Q: What does r2SCAN+D4 give for Pt₃As₂Se₉ (space group No. 157)?
A: The modulus of rigidity is 19 GPa and the tensile modulus is 47 GPa.

Task: estimate the r2SCAN meta-GGA result for AgCu₂VSe₄ (space group No. 111).
Answer: modulus of rigidity 16 GPa and tensile modulus 42 GPa

Task: estimate the r2SCAN+rVV10 result for YBi₆Sb₄As₃ (space group No. 146).
Answer: modulus of rigidity 25 GPa and tensile modulus 63 GPa

Task: estimate the r2SCAN meta-GGA result for MgNiZn (space group No. 63).
Answer: modulus of rigidity 46 GPa and tensile modulus 119 GPa